First-principles data

With r2SCAN, we obtain for Ta2Co3Ni in R-3m, rhombohedral a highest magnetic moment on any atom of 1.62 Bohr magnetons, a spontaneous magnetization of 0.80 T, a Fermi-level spin polarization magnitude of 4 % and a lowest energy among non-FM spin configurations, referenced to FM of 16 meV per magnetic atom.